r2SCAN predicts that CuGaS2 [P3m1] (-1% biaxial strain in the (10-10) plane) (remark: doubtful: the average over energy may be far from the value at the Fermi level itself, and can even change the other way) has a density of states within about 0.2 eV of the Fermi energy of 0.091 states/eV per atom.
PBEsol gives Ta2WTiSi4 [Pmm2] a density of states within about 0.2 eV of the Fermi energy of 0.439 states/eV per atom.
rSCAN gives NiSi2 [No. 225] a density of states within about 0.2 eV of the Fermi energy of 0.273 states/eV per atom and an avg. Fermi velocity vF of 6.681 10⁵ m/s.
PBEsol predicts that Zr2CoCu [No. 6] (ε_[001] = -0.75%, uniaxial) has a density of states within about 0.2 eV of the Fermi energy of 0.902 states/eV per atom and an avg. Fermi velocity vF of 2.306 10⁵ m/s.
PBEsol gives fcc Sb [Fm-3m] a density of states within about 0.2 eV of the Fermi energy of 0.690 states/eV per atom and an avg. Fermi velocity vF of 14.01 10⁵ m/s.
r2SCAN predicts that a 2D sheet of MoTe2 (biaxially strained in plane by +1.5%) (remark: doubtful) has a density of states within about 0.2 eV of the Fermi energy of 0.145 states/eV per atom.
WC+SOC gives FeB-type YPt a density of states within about 0.2 eV of the Fermi energy of 0.599 states/eV per atom.
PBEsol gives TiMoAl4 [No. 38] (-2% isotropic strain within the (010) plane) a density of states within about 0.2 eV of the Fermi energy of 0.670 states/eV per atom, an E(ε) − E(0) of 7.538 meV per atom and a mean in-plane stress (negative in compression) of -3.612 GPa.
WC gives Y2CuO4 [No. 139] (in the unit cell of Pr2CuO4) (remark: doubtful) a density of states within about 0.2 eV of the Fermi energy of 0.104 states/eV per atom.
PBE predicts that WMoN2 [P-3m1] (-1.5% biaxial strain in the (0001) plane) has a density of states within about 0.2 eV of the Fermi energy of 0.451 states/eV per atom, an avg. Fermi velocity vF of 7.266 10⁵ m/s, an E(ε) − E(0) of 9.953 meV per atom and a mean in-plane stress (negative in compression) of -10.69 GPa.
PBE predicts that ZrTaCN [No. 160] has a density of states within about 0.2 eV of the Fermi energy of 0.312 states/eV per atom and an avg. Fermi velocity vF of 7.285 10⁵ m/s.
optB88-vdW predicts that CuSnO2 [No. 99] (+0.5% isotropic strain within the (001) plane) has a density of states within about 0.2 eV of the Fermi energy of 0.340 states/eV per atom and an avg. Fermi velocity vF of 3.865 10⁵ m/s.